When substitutional silicon on the carbon site in the vicinity of the polar-face 4H-SiC/SiO2 interface (4H-SiC(0001)/SiO2, Si face, interface 1, 6.4 Å inside the SiC, site coordination 4 Si) is calculated with HISS (remark: one site in one model; the same calculation in HSE06 missed its lab check), the +1/0 CTL referenced to the 4H-SiC VBM is 0.45 eV.